Calculated properties

* Li2Mn2TiSe6 [P-31m]: DFT (r2SCAN) formation energy from the elements -1.10 eV atom⁻¹
* Rb3Li2I5 [Immm], (010) surface plane, 6.1 Å film: DFT (PBEsol) ionisation energy 5.47 eV